compound, space group, functional, result
TiGaCs2S4, Fddd, r2SCAN+rVV10, heat of formation -1.38 eV per atom
Ag2SrF4, C2/m, r2SCAN, elastic constant C44 4.6 GPa; elastic constant C55 10.2 GPa; elastic constant C66 3.8 GPa; elastic constant C15 -1.7 GPa; elastic constant C25 -10.7 GPa; elastic constant C35 -15.9 GPa
K4RbAt5, Immm, r2SCAN+rVV10, atomic volume 47.5 Å³/atom
SnBa4P, P4/mmm, r2SCAN, Re εr at 633 nm wavelength 7.8; Im(ε) at 633 nm 7.1
Pb2In(PO4)(P2O7), P21/c, r2SCAN shifted to the HSE06 gap, "real part of the refractive index for E ∥ b at 589 nm 1.83; n(589 nm, E ⊥ ab) 1.84; refractive index along the a axis at 589 nm 1.86"
AgCd2AlSe4, I-42m, r2SCAN+rVV10, valence-band hole effective mass within the ab plane 1.4 m₀; effective hole mass along the crystallographic c axis 1.2 m₀
RhNbAs2, Pnma, r2SCAN, CIELAB lightness L* 75; a* value -1; b* value 0.00; colour coordinate C* (CIELAB) 1
Ba6BiSe4, Cmcm, r2SCAN+rVV10, average Bader volume per Ba atom 31.6 Å^3; average Bader volume per Bi atom 64.7 Å^3; average Bader volume per Se atom 43.6 Å^3
La2Pt4Ga3Ge, P-4m2, r2SCAN, worst-axis ρ0λ 40.4 ×10⁻¹⁶ Ω m²
Pa3LaN6, P21/m, r2SCAN, electric field gradient Vzz at La 5.47 ×10²¹ V/m²; lanthanum electric field gradient (EFG) asymmetry parameter 0.63; unsigned quadrupole coupling constant (QCC) of La 27.2 MHz; maximum lanthanum nuclear quadrupole resonance (NQR) frequency 5.60 MHz
Hf5O2N5, C2/m, r2SCAN, 5d-projected local density of states at the Fermi level per eV per hafnium atom 0.14; 2p-projected local density of states at the Fermi level per eV per oxygen atom 0.010; 2p-projected local density of states at the Fermi level per eV per nitrogen atom 0.037
TaPuBa2O6, C2/m, r2SCAN, magnetic moment 0.00 μB per atom
CuZrSi, I4/mmm, r2SCAN, CIELAB lightness L* 75; a* value -1; b* value 1; colour coordinate C* (CIELAB) 2
CdSbP, C2, r2SCAN+rVV10, bulk modulus B 42 GPa
Np3HgRb2O12, C2/m, r2SCAN shifted to the HSE06 gap, long-wavelength index of refraction 2.05; ion-clamped dielectric constant 4.18; 589 nm refractive index 2.13; birefringence Δn at long wavelengths 0.092; birefringence Δn at 589 nm 0.142; photon energy at which the direct absorption coefficient reaches 1 μm⁻¹ 3.32 eV
BiSnPd2Ba, P21/m, r2SCAN+rVV10, calculated Eg 0.00 eV
PbLi4GeO6, C2, r2SCAN, average net Bader charge per Li atom 0.90 e; average net Bader charge per Pb atom 2.09 e; average net Bader charge per Ge atom 2.46 e; average net Bader charge per O atom -1.36 e
Mo4La3O16F, P-1, r2SCAN + SOC, spin-splitting energy ΔE (VB) 0.00 meV; linear-in-k valence-band spin-splitting parameter 0.00 eV Å; CB spin splitting 0.00 meV; k-linear conduction-band spin-splitting coefficient 0.00 eV Å
C9H27Ge4, R-3, r2SCAN+rVV10, average net Bader charge per Ge atom 0.86 e; average net Bader charge per C atom -0.43 e; average net Bader charge per H atom 0.02 e
Pd6Ag5Al, Cmmm, r2SCAN, atomic volume 15.8 Å³/atom
AgTlKCl6, C2, r2SCAN+rVV10, distance between the nearest silver and chlorine atoms 2.46 Å; distance between the nearest thallium and chlorine atoms 2.50 Å; distance between the nearest potassium and chlorine atoms 3.08 Å
CeKBr5, C2/c, r2SCAN+rVV10, energy separation between the two highest valence bands 0.02 eV
NiErSi2, Cmcm, r2SCAN, average Bader volume per Er atom 15.0 Å^3; average Bader volume per Ni atom 14.7 Å^3; average Bader volume per Si atom 16.7 Å^3
TlPu2O2, I4/mmm, r2SCAN, distance between the nearest plutonium and oxygen atoms 2.31 Å; distance between the nearest thallium and plutonium atoms 3.51 Å